Calculated properties

## gas-phase reaction PMe3 + HF → PMe2F + CH4
CCSD(T)//PBE0-D3(BJ) results
298 K reaction enthalpy: -60.0 kJ/mol

## MoO2F adsorbed on Mo(110) already carrying 16.9 Si adatoms per square nanometre, surface cell area 1.12 nm²
optB88-vdW//rev-vdW-DF2 results
remark: the same calculation in rev-vdW-DF2 missed its lab check on clean surfaces; the surface itself rearranges; the layer rearranges into a higher form than its reference, and a lower one may exist; an adsorbed state may be short-lived
adsorbate binding energy (negative = attractive): -3.31 eV
change in adsorption energy relative to the clean surface (positive = weaker binding): 1.97 eV

## orthorhombic Pca2_1 ZrO2 with Y and Ge on 12.5% and 6.25% of the cation sites and compensating V_O on 3.12% of the O sites, fully relaxed, one Zr26Y4Ge2O62 special quasirandom structure (SQS), single-domain, x_1 along the long axis and x_3 along P, with P referenced to fluorite
r²SCAN results
remark: not checked against measurements; the polar phase is strongly distorted; functionals disagree widely
piezoelectric charge constant d33: -1.6 pm/V
thin-film piezoelectric coefficient d33,f along c, substrate-clamped: -1.70 pm/V

## single Au atom on suspended graphene with a hexavacancy (one C6 ring missing) whose 6 rim atoms are each saturated with one F
HSE06+rVV10 on r²SCAN+rVV10 geometries results
remark: the same calculation in r2SCAN+rVV10 missed its lab check
relative energy of the permeation transition state (reference: isolated atom): 1.70 eV
energy change from an adatom on the pristine sheet to the transition state for crossing the sheet: 2.00 eV

## MgCl2 (10-14), reaction Mg(N2H4)2* + 2 Cl* → Mg vacancy + MgCl2(N2H4)2(g) at a top Mg atom (originally bonded to 5 Cl), 1.56 nm² surface cell
rev-vdW-DF2//r²SCAN+rVV10 results
remark: not checked against measurements
ΔE_des of the etch product: 3.08 eV

## the third transition state in the aqueous cleavage of the Si-Ge bond of SiH2(OH)-GeH3 (a cluster model of SiGe) by OH⁻, 3 further explicit waters, etchant at 1 mol/L, associative path; at this point: H transfer
B3LYP-D4/C-PCM results
interatomic distance r(Si-Ge) for the bond to the departing group: 4.014 angstrom
magnitude of the imaginary vibrational frequency: 1389 cm^-1

## the reaction RuCp2* → Ru(cyclo[CCHCHCHCH])(Cp)* + H* on Ru(0001) precovered with 7.5 NH per nm², 1.59 nm² cell
harmonic transition-state theory on rev-vdW-DF2 results
remark: this method missed its lab check on clean surfaces' barriers; any barrier to entering the layer is left out; may be too fast, as any rise to the separated fragments isn't counted
log10(reaction probability per collision from the gas) at 300 °C, site blocking by the layer ignored: -0.6

## elemental silicon, pair made of a substitutional nitrogen dopant and interstitial oxygen, charge state +1, Cs symmetry
HSE06 at r²SCAN's lattice results
mean O–Si distance over 2 neighbors of the defect O atom in a 64-site cell with one k-point: 1.623 angstrom
mean N–Si distance over 2 neighbors of the defect N atom in a 64-site cell with one k-point: 1.946 angstrom

## a-SiO2 with 4.1 OH/nm², etch step (*O)SiF3 + H2O(g) → *OH + SiF3(OH)(g) (H2O breaking the last Si-O back bond; once the site has reacted with 2 HF), initial Si site coordination: 3 F at 1.56/1.57/1.57 Å + 1 O at 1.60 Å, A_cell = 1.45 nm²
ωB97M-V//r²SCAN+rVV10 with a CCSD(T) cluster correction results
remark: not checked against measurements; a better way to the gas may need less; one patch of a glass that a learned potential made; one site of one small amorphous model; the surface is metastable, as it has a lower form
E_des of the gaseous product: 0.70 eV

## 4H-carborundum, interstitial boron, overall spin moment 1 μB when the defect charge is +2, 0 μB when it is +1
HSE results
remark: such values missed their lab check
emission bandwidth at 0 K for electron capture by a center of charge +2: 0.37 eV
PL band width W(0 K) for hole capture by the +1 state: 0.51 eV

## amorphous InGaZnO4 of low density (5.24 g/cm³), O atom (bonded to 1 In and 2 Ga; 2.43 Å from the defect) at an O vacancy holding one H (charge -1; as H on metal; the missing O was bonded to 2 In, 1 Ga and 1 Zn; nearest metals Zn at 1.8 Å, Ga at 1.9 Å, In at 2.0 Å, In at 2.6 Å and In at 3.8 Å)
LAK on r²SCAN geometries results
remark: such values missed their lab check; a learned potential made the glass; it may ionize in a larger cell; metals trap two of the electrons, and in HSE06 such forms are almost never as stable as charge +1
¹⁷O quadrupolar coupling constant C_Q: 4.10 MHz

## LiF (100), reaction Li* + F* + Ga(NMe2)3(g) → Li vacancy + Li(NMe2)(g) + GaF(NMe2)2(g) at a top Li atom (originally bonded to 5 F), 1.18 nm² surface cell
ωB97M-V//r²SCAN+rVV10 results
remark: r2SCAN+rVV10 missed its lab check on which materials etch
net reaction energy per atom removed: 5.10 eV